Relaxed structures from a DFT study of In on Al's site at the Al core of the 90° Shockley partial in AlAs (F-43m)

They can include metastable forms and reference structures, such as a clean host or a free molecule. Learned potentials proposed many of the starting structures, and made any amorphous part.

The defect in the dipole's cell (Al287As288In, charge +1, net moment 1 μB), relaxed in r2SCAN:
576
Lattice="19.6482 -19.728 0.0167 22.0094 19.728 -0.0284 0 0 16.0645" pbc="T T T"
As 15.681 -13.557 0.011
Al 18.007 -12.733 0.01
As 10.991 -10.269 0.022
As 17.978 -10.27 0.009
As 24.898 -10.252 0.004
Al 20.301 -9.449 0.007
As 20.341 -6.987 0.008
As 27.228 -6.998 0.005
Al 8.602 -6.153 0.017
Al 15.717 -6.152 0.004
Al 22.66 -6.16 0.005
Al 29.538 -6.214 0.024
As 36.277 -3.797 -0.007
As 8.503 -3.701 0.011
As 15.851 -3.693 0.003
As 22.794 -3.696 0.003
As 29.605 -3.747 0.02
Al 3.81 -2.87 0.001
Al 18.213 -2.87 0.006
As 18.57 -0.426 0.013
Al 1.095 0.417 0.006
Al 20.896 0.424 -0.007
As 35.475 2.832 0.01
As 21.195 2.875 0.001
Al 23.525 3.713 -0.003
Al 37.8 3.709 -0.015
Al 16.701 3.768 0
As 30.653 6.115 0.039
As 16.76 6.206 0.009
As 23.634 6.171 0.002
Al 19.057 7.006 0.002
Al 25.964 6.984 0.007
Al 32.991 6.97 0.004
As 12.155 9.429 -0.01
As 25.997 9.447 0.001
As 19.069 9.456 0.008
Al 14.459 10.22 0.03
Al 21.369 10.283 -0.002
Al 28.323 10.267 0.012
As 21.323 12.742 -0.008
As 28.291 12.731 -0.008
Al 16.721 13.483 -0.001
Al 23.63 13.564 -0.013
Al 18.884 16.828 -0.023
As 3.433 -0.421 0.053
Al 30.637 3.634 0.1
As 14.43 12.666 0.076
Al 31.921 -3.019 0.232
Al 14.128 0.621 0.196
As 32.478 -0.611 0.745
In 11.7 0.589 1.231
As 34.78 -0.618 1.75
As 12.24 -3.561 1.87
As 28.853 -0.473 1.944
Al 24.376 0.429 1.937
As 10.957 3.039 1.919
Al 6.498 3.749 1.945
As 16.979 -16.843 2.012
Al 19.292 -16.013 2.015
As 19.175 -13.557 2.015
As 26.071 -13.532 1.994
Al 14.479 -12.761 2.02
Al 21.485 -12.734 2.012
As 14.476 -10.279 2.015
As 21.452 -10.276 2.012
As 28.336 -10.27 2
Al 30.653 -9.52 2.011
Al 9.83 -9.41 2.035
Al 16.814 -9.449 2.018
Al 23.758 -9.448 2.012
As 30.643 -7.087 2.018
As 16.857 -6.979 2.023
As 23.789 -6.991 2.011
As 9.842 -6.918 2.022
Al 19.195 -6.162 2.017
Al 26.098 -6.182 2.009
Al 12.188 -6.058 1.961
As 5.024 -3.68 2.021
As 19.332 -3.698 2.022
As 26.197 -3.72 2.003
Al 35.15 -3.049 2.019
Al 21.673 -2.861 2.007
Al 28.503 -2.932 2.019
Al 7.354 -2.833 2.05
Al 14.694 -2.83 1.991
As 22.025 -0.411 1.991
Al 4.627 0.425 2.033
Al 39.322 0.433 1.968
As 4.235 2.87 1.995
As 17.762 2.87 2.014
As 24.696 2.878 1.995
Al 34.199 3.586 2.021
Al 20.07 3.705 2.014
Al 27.062 3.681 2.004
Al 13.239 3.828 1.974
As 27.142 6.149 2.01
As 34.15 6.082 2.003
As 20.177 6.163 2.013
As 13.306 6.255 2.005
Al 8.714 7.02 1.956
Al 15.615 7.001 2.017
Al 22.487 6.998 2.011
As 15.617 9.441 2.035
As 29.515 9.444 2.021
As 22.52 9.46 2.009
Al 17.913 10.257 2.017
Al 24.837 10.285 2.008
As 17.87 12.71 2.018
As 24.807 12.75 2
Al 20.159 13.548 2.002
Al 27.127 13.581 2.002
As 20.039 16.007 1.987
Al 22.326 16.848 1.981
As 21.994 19.304 1.982
Al 32.934 -6.307 2.126
As 7.021 -0.372 2.12
As 15.241 -0.426 2.103
Al 17.533 0.411 2.056
Al 29.487 6.959 2.051
As 31.767 2.783 2.156
As 32.891 -3.871 2.268
Al 31.082 0.413 2.479
As 11.675 -0.403 3.772
As 38.116 -0.424 3.916
Al 27.705 0.417 3.9
Al 35.738 0.418 3.886
As 20.449 -16.851 4.02
Al 22.746 -16.019 4.02
As 15.679 -13.566 4.022
As 22.631 -13.566 4.019
Al 18.005 -12.739 4.021
Al 24.928 -12.74 4.013
As 10.993 -10.28 4.036
As 17.981 -10.278 4.02
As 24.886 -10.291 4.016
Al 20.302 -9.455 4.019
Al 27.187 -9.49 4.011
Al 13.316 -9.405 4.015
As 27.185 -7.051 4.017
As 20.344 -6.995 4.019
As 13.337 -6.913 3.996
Al 29.5 -6.338 4.026
Al 22.66 -6.163 4.016
Al 15.698 -6.127 4.029
Al 8.678 -6.043 4.034
As 29.492 -3.919 4.01
As 36.285 -3.772 4.049
As 15.801 -3.658 4.039
As 22.789 -3.703 4.013
As 8.7 -3.527 4.034
Al 3.795 -2.881 4.021
Al 18.188 -2.856 4.027
Al 25.106 -2.877 4.007
Al 11.166 -2.801 3.958
As 3.458 -0.425 4.008
As 25.404 -0.422 3.978
Al 1.13 0.424 3.994
Al 20.924 0.422 4.03
As 28.215 2.84 4.034
As 14.306 2.872 3.969
As 21.21 2.875 4.016
As 35.454 2.859 4.008
As 7.599 3.022 3.999
Al 16.618 3.688 4.013
Al 23.54 3.711 4.006
Al 37.796 3.701 3.985
Al 9.887 3.834 3.95
As 16.719 6.146 4.025
As 23.649 6.174 4.013
As 9.856 6.264 3.973
Al 12.163 7.029 4.01
Al 19.025 6.971 4.019
Al 25.978 6.998 4.015
Al 32.992 6.957 4.019
As 19.054 9.429 4.021
As 12.151 9.462 4.021
As 26.021 9.47 4.013
Al 21.355 10.267 4.017
Al 28.351 10.309 4.022
As 21.316 12.728 4.01
As 28.354 12.796 4.007
Al 16.723 13.499 4.034
Al 23.621 13.555 4.005
As 23.5 16.015 3.991
Al 18.881 16.85 3.985
As 18.581 -0.414 4.088
Al 14.028 0.409 4.065
As 30.649 6.108 4.083
Al 14.467 10.212 4.05
As 14.449 12.647 4.093
Al 7.96 0.628 4.174
Al 30.623 3.627 4.151
Al 31.702 -3.045 4.271
As 31.189 -0.625 4.804
Al 10.5 0.638 5.594
As 28.878 -0.619 5.781
As 34.807 -0.482 5.925
Al 39.302 0.422 5.932
As 16.961 -16.852 6.022
Al 19.281 -16.024 6.026
As 19.166 -13.565 6.03
As 26.068 -13.523 6.034
Al 14.514 -12.723 6.03
Al 21.478 -12.743 6.029
As 14.492 -10.253 6.019
As 21.444 -10.284 6.029
As 28.337 -10.262 6.024
Al 23.75 -9.458 6.022
Al 30.649 -9.497 6.048
Al 9.83 -9.415 6.044
Al 16.827 -9.442 6.027
As 16.87 -6.979 6.022
As 23.774 -7.004 6.026
As 9.841 -6.923 6.042
Al 19.205 -6.162 6.026
Al 26.083 -6.212 6.027
Al 12.191 -6.082 6.031
As 26.158 -3.761 6.024
As 5.012 -3.7 6.024
As 19.342 -3.704 6.022
As 12.25 -3.594 6.033
Al 28.467 -3.039 6.007
Al 21.68 -2.866 6.023
Al 35.126 -2.946 6.038
Al 7.336 -2.848 6.026
As 22.042 -0.419 6.029
Al 4.518 0.427 6.029
Al 24.359 0.441 6.006
As 4.229 2.88 6.016
As 17.742 2.866 6.022
As 24.681 2.888 6.021
As 10.967 2.993 5.964
Al 13.286 3.744 5.997
Al 20.061 3.695 6.018
Al 27.034 3.705 6.02
Al 6.495 3.76 6.041
As 13.289 6.19 6.009
As 20.173 6.157 6.025
As 27.133 6.167 6.03
As 34.198 6.16 6.026
Al 8.713 7.027 5.994
Al 15.597 6.976 6.035
Al 22.486 6.99 6.02
As 22.519 9.452 6.022
As 29.51 9.459 6.037
Al 17.91 10.238 6.03
Al 24.837 10.276 6.021
As 17.877 12.688 6.03
As 24.803 12.74 6.012
Al 20.159 13.552 6.016
Al 27.123 13.566 6.011
As 20.04 16.015 5.996
Al 22.328 16.855 5.997
As 22.008 19.314 5.964
As 30.641 -7.06 6.056
Al 32.943 -6.298 6.113
Al 14.664 -2.801 6.066
As 6.836 -0.414 6.078
Al 17.378 0.42 6.074
Al 34.276 3.697 6.051
Al 29.475 6.981 6.067
As 15.609 9.421 6.056
As 32.909 -3.858 6.199
As 14.982 -0.349 6.181
As 31.945 2.834 6.174
Al 32.595 0.455 6.49
As 10.189 -0.433 7.779
Al 27.945 0.422 7.916
Al 35.962 0.398 7.885
As 20.438 -16.855 8.034
Al 22.733 -16.02 8.04
As 15.681 -13.558 8.041
As 22.633 -13.561 8.036
Al 18.007 -12.734 8.04
Al 24.92 -12.697 8.029
As 17.979 -10.271 8.039
As 24.897 -10.249 8.031
Al 20.302 -9.45 8.037
Al 13.327 -9.436 8.035
Al 27.205 -9.448 8.031
As 13.371 -6.964 8.015
As 20.342 -6.988 8.038
As 27.228 -6.995 8.038
Al 15.72 -6.153 8.033
Al 22.661 -6.16 8.036
As 36.278 -3.797 8.025
As 15.854 -3.694 8.028
As 22.795 -3.697 8.033
Al 3.817 -2.869 8.042
Al 18.215 -2.87 8.034
Al 25.116 -2.862 8.025
Al 10.847 -2.827 7.951
As 18.583 -0.427 8.024
As 25.564 -0.417 7.954
As 38.265 -0.436 7.969
Al 1.117 0.419 8.024
Al 20.903 0.424 8.014
As 35.475 2.831 8.041
As 7.626 2.893 8.025
As 21.198 2.876 8.029
As 28.246 2.861 8.006
As 14.41 3.019 8.027
Al 23.527 3.715 8.027
Al 37.801 3.709 8.015
Al 9.875 3.796 7.997
Al 16.696 3.763 8.036
As 9.852 6.231 7.995
As 16.757 6.203 8.044
As 23.636 6.173 8.033
Al 12.163 6.993 8.022
Al 19.054 7.005 8.036
Al 25.966 6.987 8.039
Al 32.99 6.969 8.038
As 12.155 9.429 8.026
As 19.069 9.456 8.041
As 26 9.451 8.034
Al 21.369 10.284 8.031
Al 28.327 10.274 8.045
As 21.325 12.744 8.025
As 28.299 12.74 8.029
Al 16.721 13.482 8.031
Al 23.633 13.567 8.021
As 23.515 16.028 8.006
Al 18.884 16.828 8.008
As 10.991 -10.271 8.057
Al 29.538 -6.214 8.058
Al 8.611 -6.142 8.053
As 8.52 -3.682 8.056
As 29.605 -3.746 8.053
As 3.47 -0.415 8.066
Al 7.914 0.43 8.102
Al 30.637 3.634 8.133
As 30.653 6.115 8.072
Al 14.459 10.22 8.065
As 14.43 12.665 8.109
Al 31.921 -3.019 8.265
Al 13.988 0.619 8.281
As 32.478 -0.611 8.778
Al 11.674 0.619 9.415
As 34.78 -0.618 9.781
As 12.266 -3.588 9.901
As 16.979 -16.844 10.041
Al 19.291 -16.014 10.044
As 19.174 -13.558 10.045
As 26.061 -13.514 10.023
Al 21.484 -12.734 10.043
As 14.479 -10.284 10.048
As 21.451 -10.276 10.043
As 28.335 -10.267 10.034
Al 16.815 -9.451 10.049
Al 30.651 -9.52 10.047
Al 23.756 -9.447 10.043
As 23.788 -6.99 10.043
Al 19.197 -6.162 10.048
Al 26.096 -6.179 10.041
Al 12.195 -6.074 9.99
As 26.195 -3.717 10.035
Al 21.674 -2.861 10.038
Al 14.709 -2.82 10.019
As 28.851 -0.472 9.977
As 22.03 -0.411 10.017
Al 24.379 0.43 9.967
Al 39.325 0.433 9.991
As 4.219 2.872 10.029
As 10.974 2.937 9.973
As 17.773 2.871 10.043
As 24.698 2.879 10.025
Al 20.076 3.707 10.043
Al 27.063 3.682 10.036
Al 6.474 3.771 10.005
Al 13.24 3.806 10.012
As 34.151 6.081 10.036
As 13.299 6.238 10.044
As 20.181 6.165 10.044
As 27.143 6.151 10.042
Al 8.709 7.023 10.002
Al 22.489 7 10.043
As 22.522 9.462 10.041
Al 17.91 10.254 10.05
Al 24.839 10.287 10.041
As 17.868 12.708 10.05
As 24.809 12.752 10.033
Al 20.158 13.547 10.034
Al 27.13 13.586 10.039
As 20.038 16.007 10.018
Al 22.325 16.849 10.012
As 21.998 19.305 9.996
Al 14.481 -12.765 10.052
Al 9.83 -9.406 10.069
As 30.642 -7.087 10.051
As 16.859 -6.981 10.053
As 9.843 -6.912 10.059
As 5.028 -3.676 10.059
As 19.334 -3.699 10.051
Al 35.15 -3.049 10.051
Al 28.502 -2.931 10.051
Al 7.351 -2.803 10.095
As 15.279 -0.423 10.09
Al 4.623 0.426 10.079
Al 17.555 0.411 10.064
Al 34.199 3.585 10.053
Al 15.609 6.992 10.052
Al 29.488 6.96 10.083
As 15.614 9.434 10.068
As 29.516 9.446 10.054
Al 32.934 -6.308 10.158
As 6.991 -0.354 10.202
As 31.767 2.782 10.188
As 32.891 -3.871 10.301
Al 31.081 0.413 10.512
As 11.818 -0.4 11.701
As 38.121 -0.423 11.944
Al 27.703 0.418 11.933
Al 35.741 0.417 11.916
Al 24.921 -12.735 12.048
As 24.882 -10.286 12.049
Al 27.183 -9.483 12.042
Al 13.319 -9.409 12.047
As 27.183 -7.046 12.049
As 13.342 -6.92 12.027
Al 22.66 -6.162 12.05
As 29.491 -3.917 12.042
As 22.787 -3.702 12.046
Al 25.104 -2.876 12.04
Al 11.201 -2.769 11.964
As 3.422 -0.427 12.032
As 25.401 -0.42 12.013
Al 1.109 0.423 12.02
As 14.331 2.868 12
As 21.215 2.876 12.046
As 35.455 2.859 12.04
As 7.558 3.027 12.026
Al 16.631 3.691 12.042
Al 23.543 3.712 12.038
Al 37.798 3.701 12.017
Al 9.862 3.792 11.998
As 9.857 6.236 11.998
As 23.652 6.176 12.045
Al 12.155 7.021 12.046
Al 25.98 7.001 12.047
As 26.024 9.473 12.045
Al 21.355 10.267 12.048
As 21.314 12.727 12.042
As 28.361 12.805 12.04
Al 23.619 13.554 12.037
As 23.493 16.012 12.023
Al 18.881 16.85 12.016
As 20.437 -16.852 12.052
Al 22.734 -16.018 12.055
As 15.68 -13.566 12.055
As 22.626 -13.564 12.052
Al 18.007 -12.74 12.053
As 10.993 -10.28 12.068
As 17.981 -10.278 12.053
Al 20.303 -9.455 12.052
As 20.344 -6.994 12.052
Al 29.499 -6.337 12.058
Al 15.701 -6.13 12.058
Al 8.684 -6.013 12.068
As 36.284 -3.773 12.081
As 15.809 -3.662 12.066
As 8.715 -3.492 12.071
Al 3.786 -2.878 12.055
Al 18.193 -2.856 12.056
As 18.597 -0.415 12.104
Al 14.107 0.4 12.06
Al 20.934 0.423 12.057
As 28.215 2.84 12.066
As 16.725 6.148 12.056
As 30.649 6.108 12.115
Al 19.028 6.973 12.05
Al 32.992 6.957 12.051
As 19.054 9.429 12.053
As 12.15 9.456 12.053
Al 14.465 10.209 12.082
Al 28.355 10.316 12.054
As 14.448 12.644 12.125
Al 16.722 13.498 12.066
Al 30.623 3.627 12.184
Al 31.702 -3.044 12.303
Al 8.024 0.625 12.269
As 31.189 -0.625 12.837
Al 10.35 0.609 13.345
As 28.878 -0.618 13.814
As 28.335 -10.261 14.049
Al 28.466 -3.038 14.04
As 34.81 -0.481 13.957
Al 24.354 0.441 14.041
Al 39.298 0.421 13.966
As 4.209 2.878 14.05
As 10.979 2.926 13.977
Al 13.264 3.729 14.01
As 13.291 6.179 14.038
Al 8.708 7.026 14.006
As 24.799 12.736 14.043
Al 20.158 13.551 14.048
Al 27.118 13.566 14.04
As 20.036 16.014 14.028
Al 22.324 16.854 14.028
As 22.001 19.313 14
As 16.958 -16.853 14.056
Al 19.277 -16.024 14.061
As 19.165 -13.565 14.065
As 26.06 -13.518 14.068
Al 14.515 -12.722 14.064
Al 21.478 -12.743 14.063
As 14.492 -10.252 14.055
As 21.443 -10.284 14.063
Al 23.749 -9.458 14.058
Al 30.647 -9.497 14.077
Al 9.83 -9.41 14.073
Al 16.827 -9.441 14.06
As 30.641 -7.06 14.087
As 16.869 -6.978 14.056
As 23.774 -7.004 14.06
As 9.842 -6.918 14.07
Al 32.943 -6.298 14.144
Al 19.204 -6.161 14.06
Al 26.082 -6.211 14.06
Al 12.192 -6.076 14.054
As 26.157 -3.76 14.057
As 5.007 -3.705 14.051
As 19.34 -3.702 14.057
As 12.257 -3.588 14.05
Al 21.679 -2.864 14.057
Al 35.126 -2.946 14.07
Al 7.319 -2.808 14.058
Al 14.672 -2.814 14.094
As 6.72 -0.409 14.091
As 22.035 -0.417 14.067
Al 4.454 0.418 14.07
Al 17.416 0.419 14.096
As 17.752 2.868 14.054
As 24.68 2.889 14.055
Al 20.068 3.697 14.05
Al 27.033 3.705 14.053
Al 34.277 3.697 14.083
Al 6.477 3.763 14.055
As 20.176 6.158 14.056
As 27.133 6.167 14.062
As 34.199 6.16 14.058
Al 15.595 6.973 14.065
Al 22.488 6.989 14.052
Al 29.476 6.981 14.098
As 15.609 9.419 14.087
As 22.519 9.451 14.054
As 29.511 9.46 14.068
Al 17.909 10.237 14.062
Al 24.836 10.274 14.052
As 17.876 12.687 14.062
As 32.909 -3.858 14.231
As 15.042 -0.37 14.18
As 31.946 2.834 14.207
Al 32.597 0.456 14.521
As 10.115 -0.507 15.552
Al 10.821 -2.829 15.948
Al 27.944 0.422 15.949
Al 35.963 0.398 15.919
As 13.364 -6.951 16.049
As 25.561 -0.417 15.988
As 38.266 -0.435 16.006
Al 7.907 0.407 16.041
As 7.629 2.879 16.027
As 28.245 2.861 16.039
Al 9.87 3.802 15.968
As 9.848 6.238 16.005
Al 12.161 6.992 16.042
As 23.51 16.024 16.038
As 20.434 -16.854 16.071
Al 22.731 -16.02 16.071
As 22.633 -13.56 16.072
Al 24.922 -12.701 16.066
Al 27.207 -9.451 16.06
Al 13.324 -9.428 16.068
Al 25.116 -2.862 16.059
As 14.412 3.033 16.051
